First-principles data

1. Si-O bond breaking by OH⁻(aq) in SiO2 modeled as a Si(OH)2F-OSi(OH)3 cluster, extra explicit waters: 2, etchant: 1 M, mechanism: associative: PBE0-D3(BJ)/SMD//B3LYP-D4 (remark: this method missed its lab check) activation free energy at 25 °C (largest rise from the reactants or any earlier minimum) 40.9 kJ/mol, decadic logarithm of the Eyring–Polanyi rate per bond in s⁻¹ at 25 °C with etchant at 1 mol dm⁻³ 5.6
2. the aqueous cleavage of the Si-Cl bond of Si(OSiH3)3-Cl (a cluster model of SiO2 with leftover Cl) by HF2⁻, 3 further explicit waters, etchant at 1 mol/L, an alternative to the lowest path found, direct path with no adduct: r²SCAN-D4/SMD//B3LYP-D4 (remark: this method missed its lab check) activation free energy at 25 °C (largest rise from the reactants or any earlier minimum) 44.6 kJ/mol
3. the aqueous cleavage of the Si-O bond of Si(OH)3-OSi(OH)3 (a cluster model of SiO2) by OH⁻, 6 further explicit waters, etchant at 1 mol/L, associative path: PBE0-D3(BJ)/SMD//B3LYP-D4 (remark: this method missed its lab check) activation free energy at 25 °C (largest rise from the reactants or any earlier minimum) 65.8 kJ/mol, decadic logarithm of the Eyring–Polanyi rate per bond in s⁻¹ at 25 °C with etchant at 1 mol dm⁻³ 1.3
4. attack of H2SO4(aq) that breaks the Si–N bond of Si(NHSiH3)2F-NHSiH3 (a cluster representing silicon nitride), 3 further explicit waters, etchant at 1 mol/L, its parts already together, a second alternative to the lowest path found, associative path: ωB97M-V/C-PCM//B3LYP-D4 (remark: this method missed its lab check; rough, as a constrained structure stands in for a saddle; ωB97M-V's Si-N barriers are far below those from measured etch rates) activation free energy at 25 °C (largest rise from the reactants or any earlier minimum) 45.7 kJ/mol
5. the aqueous cleavage of the Si-O bond of Si(OH)3-OTi(OH)3 (a cluster model of a silicate of Ti) by HF, 3 further explicit waters, etchant at 1 mol/L, associative path: ωB97M-V/C-PCM//B3LYP-D4 (remark: this method missed its lab check; the metal has fewer neighbors than in many solids, so may react far more easily than its film; the metal may hold too few waters; forms with a further bridge, which can be much lower, were left out) activation free energy at 25 °C (largest rise from the reactants or any earlier minimum) 54.1 kJ/mol, decadic logarithm of the Eyring–Polanyi rate per bond in s⁻¹ at 25 °C with etchant at 1 mol dm⁻³ 3.3
6. aqueous cleavage of the Ge-Si bond of Ge(OSiH3)(SiH3)2-SiH3 (a cluster model of SiGe under its native oxide) by HF, 3 additional explicit water molecules, 1 M etchant, direct pathway without adduct formation: LC-ωPBE-D3(BJ)/SMD//B3LYP-D4 (remark: this method missed its lab check; ωB97M-V's barriers for Ge and SiGe are far above those from measured etch rates) activation free energy at 25 °C (largest rise from the reactants or any earlier minimum) 162.8 kJ/mol, decadic logarithm of the Eyring–Polanyi rate per bond in s⁻¹ at 25 °C with etchant at 1 mol dm⁻³ -15.7
7. HF attack on a SiF3-OSiH3 cluster representing SiO2 with Si–O bond rupture in aqueous medium, extra explicit waters: 3, etchant: 1 M, mechanism: associative: PBE0-D3(BJ)/SMD//B3LYP-D4 (remark: this method missed its lab check) activation free energy at 25 °C (largest rise from the reactants or any earlier minimum) 37.6 kJ/mol, decadic logarithm of the Eyring–Polanyi rate per bond in s⁻¹ at 25 °C with etchant at 1 mol dm⁻³ 6.2
8. cleavage of the Ge–H bond in the GeH(SiH3)F–H cluster model of SiGe by OH⁻ in aqueous solution, 3 extra explicit H2O, [etchant] = 1 M, associative alternative to the lowest pathway found: r²SCAN-D4/SMD//B3LYP-D4 (remark: this method missed its lab check; rough, as a constrained structure stands in for a saddle; ωB97M-V's barriers for Ge and SiGe are far above those from measured etch rates) activation free energy at 25 °C (largest rise from the reactants or any earlier minimum) 83.5 kJ/mol
9. the aqueous cleavage of the Si-H bond of SiH(GeH3)2-H (a cluster model of SiGe) by HF, 3 further explicit waters, etchant at 1 mol/L, an alternative to the lowest path found, direct path with no adduct: LC-ωPBE-D3(BJ)/SMD//B3LYP-D4 (remark: this method missed its lab check) activation free energy at 25 °C (largest rise from the reactants or any earlier minimum) 94.6 kJ/mol
10. aqueous cleavage of the Si-N bond of Si(OPO(OH)2)(OH)2-NHSiH3 (a cluster model of nitride in phosphoric acid) by OH⁻, 3 extra explicit H2O, [etchant] = 1 M, associative alternative to the lowest pathway found: LC-ωPBE-D3(BJ)/SMD//B3LYP-D4 (remark: this method missed its lab check; ωB97M-V's Si-N barriers are far below those from measured etch rates) activation free energy at 25 °C (largest rise from the reactants or any earlier minimum) 56.3 kJ/mol
11. Si–Cl bond cleavage by HF2⁻ in aqueous solution in the Si(OSiH3)(OH)2-Cl cluster model of SiO2 with residual Cl, extra explicit waters: 3, etchant: 1 M, mechanism: associative: ωB97M-V/SMD//B3LYP-D4 (remark: this method missed its lab check) activation free energy at 25 °C (largest rise from the reactants or any earlier minimum) 25.5 kJ/mol, decadic logarithm of the Eyring–Polanyi rate per bond in s⁻¹ at 25 °C with etchant at 1 mol dm⁻³ 8.3, log_10 of the second-order transition-state theory rate constant per bond in M⁻¹ s⁻¹ (25 °C, dilute limit) 8.3
12. aqueous cleavage of the Ti-N bond of Ti(OOH)(OH)2-NHTi(OH)3 (a cluster model of titanium nitride in peroxide) by HF with H3O⁺, etchant conc. 1 M, its parts pre-associated, 3 added explicit waters, alternate to the lowest path located, metal takes up the entering group first: ωB97M-V/C-PCM//B3LYP-D4 (remark: this method missed its lab check; rough, as a constrained structure stands in for a saddle; the metal has fewer neighbors than in many solids, so may react far more easily than its film; the metal may hold too few waters; ωB97M-V's barriers on metals are below measured ones; forms with a further bridge, which can be much lower, were left out) activation free energy at 25 °C (largest rise from the reactants or any earlier minimum) 17.6 kJ/mol
13. aqueous cleavage of the Si-O bond of Si(CH2Cl)(OH)2-OSiH3 (a cluster model of a low-k film or a silane's monolayer) by OH⁻, extra explicit waters: 3, etchant: 1 M, mechanism: associative: DLPNO-CCSD(T)/CBS//B3LYP-D4 plus ωB97M-V/SMD solvation (remark: this method missed its lab check) activation free energy at 25 °C (largest rise from the reactants or any earlier minimum) 56.1 kJ/mol, decadic logarithm of the Eyring–Polanyi rate per bond in s⁻¹ at 25 °C with etchant at 1 mol dm⁻³ 3.0
14. hydrolysis of the Si–O bond in the SiO2 cluster model Si(OH)3-OSi(OH)3 by H2O in aqueous solution, 1 further explicit water, in pure water, associative path: r²SCAN-D4/SMD//B3LYP-D4 (remark: this method missed its lab check) activation free energy at 25 °C (largest rise from the reactants or any earlier minimum) 98.4 kJ/mol, log10 k (Eyring, per bond, k in s⁻¹, 25 °C, pure water) -4.5
15. the aqueous oxidation of the Si-Si bond of SiH2(OH)-Si(OH)3 (a cluster model of silicon) by H2O2, 3 further explicit waters, etchant at 1 mol/L, multistep oxidation: LC-ωPBE-D3(BJ)/SMD//B3LYP-D4 (remark: this method missed its lab check) activation free energy at 25 °C (largest rise from the reactants or any earlier minimum) 102.7 kJ/mol, decadic logarithm of the Eyring–Polanyi rate per bond in s⁻¹ at 25 °C with etchant at 1 mol dm⁻³ -5.2
16. aqueous Si-Si bond oxidation reaction SiH(SiH3)2-SiH3 + HOCl (cluster model of silicon), oxidation by a one-step mechanism, 1 mol dm⁻³ etchant, 3 explicit water molecules added: r²SCAN-D4/SMD//B3LYP-D4 (remark: this method missed its lab check) activation free energy at 25 °C (largest rise from the reactants or any earlier minimum) 67.0 kJ/mol, decadic logarithm of the Eyring–Polanyi rate per bond in s⁻¹ at 25 °C with etchant at 1 mol dm⁻³ 1.1
17. the aqueous cleavage of the Si-O bond of Si(OH)-O at a corner of the cage Si4O6, whose other corners bear H (a cluster model of SiO2) by HF, 3 further explicit waters, etchant at 1 mol/L, associative path: ωB97M-V/C-PCM//B3LYP-D4 (remark: this method missed its lab check) activation free energy at 25 °C (largest rise from the reactants or any earlier minimum) 49.6 kJ/mol, decadic logarithm of the Eyring–Polanyi rate per bond in s⁻¹ at 25 °C with etchant at 1 mol dm⁻³ 4.1
18. aqueous-phase reaction of H3PO4, aided by H3O⁺, with the silicon nitride model compound Si(NH2)2(OH)-NHSiH3 to break the Si–N bond, 3 additional explicit water molecules, 1 M preassociated etchant, associative pathway: r²SCAN-D4/SMD//B3LYP-D4 (remark: this method missed its lab check; probably overstates the barrier, as another protonated group would leave first; ωB97M-V's Si-N barriers are far below those from measured etch rates) activation free energy at 25 °C (largest rise from the reactants or any earlier minimum) 49.4 kJ/mol, log10(k_Eyring/s⁻¹) per bond at 25 °C with 1 mol/L pre-associated etchant 4.1
19. H3PO4 attack on a Si(OH)3-N(CH3)2 cluster representing SiCN with Si–N bond rupture in aqueous medium, extra explicit waters: 3, etchant: 1 M, mechanism: associative: ωB97M-V/SMD//B3LYP-D4 (remark: this method missed its lab check; ωB97M-V's Si-N barriers are far below those from measured etch rates) activation free energy at 25 °C (largest rise from the reactants or any earlier minimum) 29.5 kJ/mol, decadic logarithm of the Eyring–Polanyi rate per bond in s⁻¹ at 25 °C with etchant at 1 mol dm⁻³ 7.6
20. aqueous reaction Hf(OH)3-OSi(OH)3 + HF (Hf–O cleavage, Hf silicate cluster model), with 3 more explicit water molecules and 1 mol dm⁻³ etchant, entering group attaches to the metal first, not the most favourable route found: LC-ωPBE-D3(BJ)/SMD//B3LYP-D4 (remark: this method missed its lab check; the metal has fewer neighbors than in many solids, so may react far more easily than its film; the metal may hold too few waters; ωB97M-V's barriers on metals are below measured ones; forms with a further bridge, which can be much lower, were left out) activation free energy at 25 °C (largest rise from the reactants or any earlier minimum) 61.5 kJ/mol
21. the aqueous oxidation of the Ga-P bond of Ga(OH)2(H2O)-PH2 (a cluster model of GaP) by H2O2, 3 further explicit waters, etchant at 1 mol/L, multistep oxidation: r²SCAN-D4/SMD//B3LYP-D4 (remark: this method missed its lab check; the metal has fewer neighbors than in many solids, so may react far more easily than its film; the metal may hold too few waters; ωB97M-V's barriers on metals are below measured ones) activation free energy at 25 °C (largest rise from the reactants or any earlier minimum) 66.4 kJ/mol, decadic logarithm of the Eyring–Polanyi rate per bond in s⁻¹ at 25 °C with etchant at 1 mol dm⁻³ 1.2
22. aqueous cleavage of the Si-C bond of Si(OH)3-C≡CH (a cluster model of a low-k film, as made or after a plasma) by F⁻, extra explicit waters: 3, etchant: 1 M, mechanism: associative: r²SCAN-D4/SMD//B3LYP-D4 (remark: this method missed its lab check; B3LYP-D4 and ωB97M-V disagree, so the saddle may be misplaced) activation free energy at 25 °C (largest rise from the reactants or any earlier minimum) 47.1 kJ/mol, decadic logarithm of the Eyring–Polanyi rate per bond in s⁻¹ at 25 °C with etchant at 1 mol dm⁻³ 4.5
23. hydrolysis of the Si–O bond in the SiO2 cluster model Si(OH)3-OSiF3 by H2O in aqueous solution, model with 3 extra explicit waters, reacting associatively in pure water: LC-ωPBE-D3(BJ)/SMD//B3LYP-D4 (remark: this method missed its lab check) activation free energy at 25 °C (largest rise from the reactants or any earlier minimum) 76.5 kJ/mol, log10 k (Eyring, per bond, k in s⁻¹, 25 °C, pure water) -0.6
24. Si-Si scission by H2O(l) (Si model cluster: SiH2(OH)-Si(OH)3), model with 3 extra explicit waters, reacting associatively in pure water: ωB97M-V/C-PCM//B3LYP-D4 (remark: this method missed its lab check) activation free energy at 25 °C (largest rise from the reactants or any earlier minimum) 115.9 kJ/mol, log10 k (Eyring, per bond, k in s⁻¹, 25 °C, pure water) -7.5